In4P2SbAs (P-4m2), (2+2) SL
functional: PET-MAD-S 1.6+D3(BJ) (machine-learned potential)
E_form: -0.29 eV/atom

LaTeBr (Pnma)
functional: DFT (PBE)
E_form: -1.82 eV/atom

SnPbP2 (P2/c), 2 + 2 superlattice
functional: MACE-MPA-0 (machine-learned potential)
E_form: 0.04 eV/atom

PdNiPt2Ge2Si2 (Pm), (1+1) SL
functional: AM05
remark: doubtful: it includes the strain energy of another functional's geometry
E_form: -0.56 eV/atom

BaSrPt2P2 (P-3m1)
functional: PET-OMat-S (machine-learned potential)
E_form: -1.07 eV/atom

SnZnO2 (P4mm), (1+1) SL
functional: PBE+D3(BJ)
E_form: -1.15 eV/atom

ScGaIn2O6 (P-6m2), 1 + 1 superlattice
functional: SevenNet-l3i5+D3(BJ) (machine-learned potential)
E_form: -2.17 eV/atom

RuNiSi4 (P4/nmm), (2+2) SL
functional: PET-OMat-S (machine-learned potential)
E_form: -0.34 eV/atom

NbWRe2P4 (Pmm2), 2 + 2 superlattice
functional: PET-OMAD-S (machine-learned potential)
E_form: -0.52 eV/atom

TiGeSi (F222)
functional: DFT (PBE)
E_form: -0.46 eV/atom

VW2TiC2 (Pm)
functional: DFT (r2SCAN)
E_form: -0.45 eV/atom

SnFe3Mn3Ge (P-6m2), (1+1) SL
functional: DFT (PBEsol)
E_form: 0.01 eV/atom